Simulation summary

Q: What does Meep, on r2SCAN+rVV10 with the gap of HSE06 give for K₂ZnTe₂ (Ibam, #72) (gap: HSE06, wavelength: 233, period: 94, width: 28, height: 141)?
A: The polarization extinction ratio (PER) of the wire grid at 233 nm is 45.4 dB and the wire-grid polarizer transmittance at 233 nm is 41 %.